First-principles data

La2YIn3Te6 (C2/m), (010) surface, 6.7 Å film; LDA (remark: doubtful: the gap is so narrow that the bands may be crossed or inverted); theoretical smallest valence-to-conduction band gap at the same k-point: 0.374 eV